compound; case; functional; remark; ΔE_B(O 1s, initial state) with respect to the pristine-film O average [eV]; initial-state oxygen 1s core-electron binding energy minus that of the same atom without the defect [eV]
amorphous phase of In-Ga-Zn-O with 2:2:1 cation stoichiometry; "O atom (bonded to 2 Ga; 3.29 Å from the defect) at interstitial H (charge +1; as a hydroxyl; nearest metals Ga at 2.5 Å, Ga at 2.5 Å, In at 2.6 Å, Ga at 2.7 Å and In at 3.1 Å)"; r2SCAN; "not checked against measurements; a learned potential made the glass; without the cell's charged background, about 0.2 eV higher per unit of positive charge; with the core hole its sign may differ"; -0.57; 0.09
a-InGaZnO4 (low density, 5.24 g/cc); "O atom (bonded to 1 In, 1 Ga and 1 Zn; 3.00 Å from the defect) at interstitial H (charge +1; as a hydroxyl; nearest metals Ga at 2.5 Å, Ga at 2.6 Å, Zn at 2.6 Å, In at 2.7 Å and Ga at 2.9 Å)"; r2SCAN; "not checked against measurements; a learned potential made the glass; without the cell's charged background, about 0.2 eV higher per unit of positive charge; with the core hole its sign may differ"; -0.50; 0.01